Simulation summary

formula; space group; case; functional; remark; result
MoC(11-20) (P-6m2) on a B(10-11) (R-3m) substrate; -; -; r2SCAN+rVV10 with HSE06 band edges; this method failed a lab check: a barrier's change between two metals on one substrate; "electron barrier 1.30 eV; hole barrier 0.757 eV"
LiO(11-20) (P63/mmc)/AlP(110) (F-43m); -; -; r2SCAN+rVV10; -; "work of separation 2.56 J/m²; shortest distance across 1.70 Å; interface dipole -1.93 eV"
BeO(11-20) (P63mc)/ErAuSn(110) (F-43m) heterojunction; -; -; r2SCAN+rVV10 with HSE06 band edges; 4f levels left out; "valence offset (film less substrate) -5.24 eV; conduction offset (film less substrate) 4.33 eV"
BaMg5Sn2; Immm; -; DFT (r2SCAN); -; magnetic moment 0.00 μB per atom
ZrOS(100) (P213)/Li3TaO4(001) (C2/c); -; -; r2SCAN+rVV10; -; "work of separation 1.73 J/m²; shortest distance across 1.98 Å; interface dipole 0.298 eV"
LaOBr(001) (P4/nmm)/Dy2O3(110) (Ia-3); -; -; r2SCAN+rVV10; -; "work of separation 0.321 J/m²; shortest distance across 3.04 Å; interface dipole -0.0108 eV"
P-3m1 SnSe2(0001) on P3121 GaPO4(0001); -; -; r2SCAN+rVV10; -; "work of separation 0.323 J/m²; shortest distance across 2.61 Å; interface dipole -1.19 eV"
InSe/SnSe2 vdW heterojunction; -; -; r2SCAN+rVV10 with HSE06 band edges; this method failed a lab check: barrier for holes; hole barrier from the lower sheet into the upper -0.0159 eV
MgI2/HfS2 vdW heterojunction; -; -; r2SCAN+rVV10; -; "binding energy 11.0 meV/Å²; spacing 3.55 Å; interface dipole -0.100 eV"
Pnma LaGaO3(100) on Pnma GdGaO3(001); -; -; r2SCAN+rVV10; -; "work of separation 3.25 J/m²; shortest distance across 1.96 Å; interface dipole -0.105 eV"
YSb(100) (Fm-3m) on a ZnAl2Te4(100) (I-4) substrate; -; -; r2SCAN+rVV10 with HSE06 band edges; this method failed a lab check: a barrier's change between two metals on one substrate; "electron barrier 0.172 eV; hole barrier 2.02 eV"
a-Si0.6Sc0.4O1.8 deposited on GaN; -; -; DFT (r2SCAN); a learned potential made the glass; "insulator density 2.68 g/cm³; insulator's optical permittivity 2.72"
AlOCl on GaSe; -; -; r2SCAN+rVV10 with HSE06 band edges; this method failed a lab check: barrier for holes; hole barrier from the lower sheet into the upper 2.58 eV
orthorhombic Ba2SiO4; Pnma; -; DFT (r2SCAN); -; bulk modulus 80 GPa
Hf5Al3N(10-10) (P63/mcm)/P(010) (Cmce); -; -; r2SCAN+rVV10; this method failed a lab check: work of separation; work of separation 1.83 J/m²
YB12(100) (Fm-3m)/TlAlF4(001) (P4/mmm); -; -; r2SCAN+rVV10; -; "shortest distance across 2.83 Å; interface dipole 0.561 eV"
LaAsTe(001) (Pnma)/K2HgO2(001) (I4/mmm) heterojunction; -; -; r2SCAN+rVV10 with HSE06 band edges; -; "valence offset (film less substrate) 3.15 eV; conduction offset (film less substrate) 0.317 eV"
InGaO3(0001) (P63/mmc)/Cu2O(111) (Pn-3m) heterojunction; -; -; r2SCAN+rVV10 with HSE06 band edges; -; "valence offset (film less substrate) -2.36 eV; conduction offset (film less substrate) -1.02 eV"
PrMg(100) (Pm-3m)/Y3Ge5(011) (Fdd2); -; -; r2SCAN+rVV10; -; "work of separation 2.62 J/m²; shortest distance across 2.96 Å; contact potential -1.83 eV"
CrSi2(10-10) (P6222)/CuGaS2(110) (I-42d); -; -; r2SCAN+rVV10; -; shortest distance across 2.19 Å
C(0001) (P63/mmc)/Mg(0001) (P63/mmc); -; -; r2SCAN+rVV10; -; "work of separation 0.292 J/m²; shortest distance across 3.80 Å; contact potential 0.481 eV"
Nb12Sn3Sb; Pmmm; -; DFT (r2SCAN); -; volume 18.6 Å³ per atom
Pnma SnSe(100) on P-3m1 Nd2O2S(0001); -; -; r2SCAN+rVV10 with HSE06 band edges; 4f levels left out; "valence offset (film less substrate) 1.54 eV; conduction offset (film less substrate) -1.37 eV"
Ni2Si(101) (Pnma)/NiF2(110) (P42/mnm); -; -; r2SCAN+rVV10; this method failed a lab check: work of separation; work of separation 0.908 J/m²
PbO/SnS2 vdW heterojunction; -; -; r2SCAN+rVV10 with HSE06 band edges; "unreliable, as it has next to no gap; this method failed a lab check: barrier for holes"; hole barrier from the lower sheet into the upper -1.65 eV
BiOBr/MoS2 vdW heterojunction; -; -; r2SCAN+rVV10; -; "binding energy 13.9 meV/Å²; spacing 3.40 Å; interface dipole -0.0752 eV"
NdAu2Al2; P4/nmm; (100) surface plane; DFT (r2SCAN); -; surface energy 1.35 J/m²
KxAg1−xTaO3 (x = 0.5)/CaxPb1−xTiO3 (x = 0.5) interface, coherently strained to (001)-oriented SrTiO3; -; -; a dielectric-dependent hybrid with spin–orbit coupling; this method failed a lab check: barrier for electrons; electron barrier from the first layer into the second -0.124 eV
Nb(100) (Im-3m)/LaTe(100) (Fm-3m); -; -; r2SCAN+rVV10; -; "work of separation 2.13 J/m²; shortest distance across 3.02 Å; contact potential 0.995 eV"
MgO(100) (Fm-3m)/Mg3NF3(100) (Pm-3m); -; -; r2SCAN+rVV10; -; "work of separation 2.10 J/m²; shortest distance across 2.11 Å; interface dipole -0.827 eV"
Tl3In5Se8; P422; -; HSE06 with spin-orbit coupling where it matters, at 300 K; -; density-of-states mass of the holes in HSE06 0.65 mₑ
monolayer SnSe2 on Tl(0001); -; -; r2SCAN+rVV10 with HSE06 band edges; this method failed a lab check: a barrier's change between two contacts, against spectra; "electron barrier 0.0480 eV; hole barrier 1.39 eV"